Simulation summary

When monoclinic WNbS₄ (P2/m, No. 10) is calculated with HSE06+D3(BJ) (remark: doubtful: the cell and its end members may not have kept one structure), the ΔE_mix vs. P-3m1 NbS₂ and P-3m1 WS₂ is 0.565 meV/atom.